## trigonal AlBP$_2$ (P3m1)
GW (G0W0@PBE) results
calculated smallest valence-to-conduction band gap at the same k-point: 2.076 eV

## trigonal BaAlSiH (P3m1)
LDA results
calculated smallest valence-to-conduction band gap at the same k-point: 1.203 eV